ordered Al0.5Ga0.5N in Pmc21, no. 26 was studied in LC-ωPBE, where its calculated E_g equals 9.84 eV.
Sr2Ca2SbBiO in I4mm, no. 107 (-2% uniaxial deformation along [001]) was studied in MACE-MPA-0 (machine-learned potential), where its average volume per atom equals 28.6 Å^3/atom.